| Crystal | Case | Method | Remark | E(+1/0) − E_V, with E_V of GaN [eV] |
|---|---|---|---|---|
| an O vacancy near the interface of Al2O3 on GaN(0001) | 3.2 Å into the amorphous Al2O3 from interface 2, the N face, (000-1), of GaN against Al2O3, at a site bonded to 3 Al | r2SCAN | one site in one model; one charge is only metastable; the glass itself may hold the carrier; the same calculation in HSE06 missed its lab check | 2.61 |